Computed values

## Si(100)-(2×1), with one NH2 and one H on each dimer, and every NH2 on the same side of the row, reaction N-H* + MgCp2 → N-Mg(C5H5)* + CpH (first ligand exchange), 1.18 nm² cell
r²SCAN+rVV10 results
saddle-point distance R(H···C) of the bond formed in the reaction: 1.31 Å
saddle-point distance R(Mg···N) of the bond formed in the reaction: 2.08 Å
TS bond length of the scissile N-H bond: 1.46 Å
Mg-C distance at the transition state (a bond that the reaction breaks, shortest of 5): 2.56 Å
Mg-C distance at the transition state (a bond that the reaction breaks, longest of 5): 3.81 Å
transition-state ν_imag (lower bound): 918 cm⁻¹

## amorphous HfO₂ with 6.7 OH/nm², reaction O-H* + HfCpCl3 → O-HfCl3* + CpH (HfCpCl3 = trichloro(cyclopentadienyl)hafnium), 1.19 nm² supercell
r²SCAN+rVV10 results
remark: one patch of a glass that a learned potential made
H–C separation at the saddle point for the bond that forms: 1.31 Å
Hf–O separation at the saddle point for the bond that forms: 1.98 Å
dTS(O–H) of the bond cleaved in the reaction: 1.35 Å
Hf-C interatomic distance at the TS geometry (min. of 5 bonds broken in the reaction): 2.64 Å
longest hafnium–carbon distance in the transition state among the 5 such bonds broken in the reaction: 3.49 Å
lower bound on ν_imag of the transition state: 964 cm⁻¹